Simulation summary

| formula | space group | method | result |
|---|---|---|---|
| monoclinic Gd2Te4O11 | C2/c, no. 15 | r²SCAN | electron density of states mass 4.0 m_e; effective density of conduction states at 300 K 2e+20 per cm³; distance to the next conduction band of its spin 0.00 eV; hole mass 2.3 m_e; hole density of states mass 2.5 m_e; effective density of valence states at 300 K 1e+20 per cm³ |
| trigonal CsPbInCl6 | P312, no. 149 | r²SCAN+rVV10 | electron density of states mass 1.2 m_e; effective density of conduction states at 300 K 3.2e+19 per cm³; distance to the next conduction band 0.81 eV; hole mass 26 m_e; hole density of states mass 17 m_e; effective density of valence states at 300 K 1.7e+21 per cm³ |
| monoclinic ordered FrGa0.5Al0.5Se2 | C2, no. 5 | r²SCAN+rVV10 | electron density of states mass 0.29 m_e; effective density of conduction states at 300 K 3.9e+18 per cm³; distance to the next conduction band 0.80 eV; hole mass 2.0 m_e; hole density of states mass 3.5 m_e; effective density of valence states at 300 K 1.6e+20 per cm³ |
| orthorhombic BaLaNiTe3 | Cmcm, no. 63 | r²SCAN+rVV10 | electron density of states mass 1.8 m_e; effective density of conduction states at 300 K 6.1e+19 per cm³; distance to the next conduction band of its spin 0.01 eV; hole mass 0.80 m_e; hole density of states mass 0.96 m_e; effective density of valence states at 300 K 2.4e+19 per cm³ |
| monoclinic C6H14N2O9 | C2/c, no. 15 | r²SCAN+rVV10 | electron density of states mass 3.9 m_e; effective density of conduction states at 300 K 1.9e+20 per cm³; distance to the next conduction band 0.00 eV; hole mass 5.6 m_e; hole density of states mass 13 m_e; effective density of valence states at 300 K 1.1e+21 per cm³ |
| monoclinic Tl2CdUBr8 | P2/m, no. 10 | r²SCAN+U | electron density of states mass 8.2 m_e; effective density of conduction states at 300 K 5.9e+20 per cm³; distance to the next conduction band of its spin 0.00 eV; distance to the conduction bottom of the other spin 1.01 eV; hole mass 3.2 m_e; hole density of states mass 2.7 m_e |
| tetragonal GdOBr | P4/nmm, no. 129 | r²SCAN+rVV10 | electron density of states mass 4.1 m_e; effective density of conduction states at 300 K 2.1e+20 per cm³; distance to the next conduction band of its spin 0.13 eV; hole mass 1.9 m_e; hole density of states mass 2.1 m_e; effective density of valence states at 300 K 7.7e+19 per cm³ |
| orthorhombic BaLa2VO5 | Immm, no. 71 | r²SCAN+U | electron density of states mass 1.2 m_e; effective density of conduction states at 300 K 3.4e+19 per cm³; distance to the next conduction band of its spin 0.68 eV; hole mass 13 m_e; hole density of states mass 12 m_e; effective density of valence states at 300 K 1e+21 per cm³ |
| rhombohedral Ba2InMoO6 | R-3m, no. 166 | r²SCAN+U | electron density of states mass 6.3 m_e; effective density of conduction states at 300 K 4e+20 per cm³; distance to the next conduction band of its spin 0.00 eV; distance to the conduction bottom of the other spin 0.52 eV; hole mass 5.5 m_e; hole density of states mass 5.8 m_e |
| orthorhombic BaCaMnS3 | Cmcm, no. 63 | r²SCAN+rVV10 | electron density of states mass 0.63 m_e; effective density of conduction states at 300 K 1.3e+19 per cm³; distance to the next conduction band of its spin 0.41 eV; hole mass 3.5 m_e; hole density of states mass 8.0 m_e; effective density of valence states at 300 K 5.6e+20 per cm³ |
| triclinic CaLa2CrO6 | P-1, no. 2 | r²SCAN+U | electron density of states mass 3.3 m_e; effective density of conduction states at 300 K 1.5e+20 per cm³; distance to the next conduction band of its spin 1.44 eV; hole mass 11 m_e; hole density of states mass 12 m_e; effective density of valence states at 300 K 1.1e+21 per cm³ |
| rhombohedral Na4Sc3UTe8 | R-3m, no. 166 | r²SCAN+rVV10 | electron density of states mass 1.4 m_e; effective density of conduction states at 300 K 4.4e+19 per cm³; distance to the next conduction band of its spin 0.00 eV; hole mass 16 m_e; hole density of states mass 7.7 m_e; effective density of valence states at 300 K 5.4e+20 per cm³ |
| ZnMnTa2O8 | C2 | r²SCAN+U | electron density of states mass 7.9 m_e; effective density of conduction states at 300 K 5.6e+20 per cm³; distance to the next conduction band of its spin 0.02 eV; distance to the conduction bottom of the other spin 1.00 eV; hole mass 5.7 m_e; hole density of states mass 5.1 m_e |
| tetragonal LiScO2 | I4_1/amd, no. 141 | r²SCAN | electron density of states mass 0.88 m_e; effective density of conduction states at 300 K 2.1e+19 per cm³; distance to the next conduction band 0.78 eV; hole mass 1.6 m_e; hole density of states mass 5.4 m_e; effective density of valence states at 300 K 3.2e+20 per cm³ |
| CaCdAsH | R-3m | r²SCAN | electron density of states mass 1.6 m_e; effective density of conduction states at 300 K 5e+19 per cm³; distance to the next conduction band 0.68 eV; hole mass 0.41 m_e; hole density of states mass 0.90 m_e; effective density of valence states at 300 K 2.1e+19 per cm³ |
| CsSnI2Br perovskite | P4/mmm | r²SCAN+rVV10 | electron density of states mass 0.52 m_e; effective density of conduction states at 300 K 9.4e+18 per cm³; distance to the next conduction band 0.00 eV; hole mass 0.040 m_e; hole density of states mass 0.036 m_e; effective density of valence states at 300 K 1.7e+17 per cm³ |
| CaScNpO6 | P-31c | r²SCAN | electron density of states mass 28 m_e; effective density of conduction states at 300 K 3.7e+21 per cm³; distance to the next conduction band 0.00 eV; hole mass 3.6 m_e; hole density of states mass 3.6 m_e; effective density of valence states at 300 K 1.7e+20 per cm³ |
| orthorhombic RbCuMgSe2 | Cmme, no. 67 | r²SCAN+rVV10 | electron density of states mass 0.55 m_e; effective density of conduction states at 300 K 1e+19 per cm³; distance to the next conduction band 0.09 eV; hole mass 1.6 m_e; hole density of states mass 2.9 m_e; effective density of valence states at 300 K 1.2e+20 per cm³ |
| monoclinic Ca5(BO3)3F | Cm, no. 8 | r²SCAN | electron density of states mass 0.61 m_e; effective density of conduction states at 300 K 1.2e+19 per cm³; distance to the next conduction band 0.99 eV; hole mass 3.8 m_e; hole density of states mass 5.3 m_e; effective density of valence states at 300 K 3.1e+20 per cm³ |
| tetragonal ordered Mg0.5Cd0.5S | I4_1/amd, no. 141 | r²SCAN | electron density of states mass 0.42 m_e; effective density of conduction states at 300 K 6.9e+18 per cm³; distance to the next conduction band 0.00 eV; hole mass 0.61 m_e; hole density of states mass 3.3 m_e; effective density of valence states at 300 K 1.5e+20 per cm³ |
| Zn2SnO4 | P4122 | r²SCAN | electron density of states mass 0.24 m_e; effective density of conduction states at 300 K 3e+18 per cm³; distance to the next conduction band 2.93 eV; hole mass 3.4 m_e; hole density of states mass 11 m_e; effective density of valence states at 300 K 8.8e+20 per cm³ |
| monoclinic C8H12ClN3O3S | P2_1, no. 4 | r²SCAN+rVV10 | electron density of states mass 9.7 m_e; effective density of conduction states at 300 K 7.6e+20 per cm³; distance to the next conduction band 0.00 eV; hole mass 5.8 m_e; hole density of states mass 6.8 m_e; effective density of valence states at 300 K 4.4e+20 per cm³ |
| monoclinic Zn2WO4 | C2/c, no. 15 | r²SCAN+U | electron density of states mass 1.8 m_e; effective density of conduction states at 300 K 5.8e+19 per cm³; distance to the next conduction band 0.10 eV; hole mass 0.59 m_e; hole density of states mass 0.99 m_e; effective density of valence states at 300 K 2.5e+19 per cm³ |
| monoclinic TlBaPS4 | P2_1/m, no. 11 | r²SCAN+rVV10 | electron density of states mass 0.63 m_e; effective density of conduction states at 300 K 1.3e+19 per cm³; distance to the next conduction band 0.79 eV; hole mass 1.1 m_e; hole density of states mass 2.6 m_e; effective density of valence states at 300 K 1e+20 per cm³ |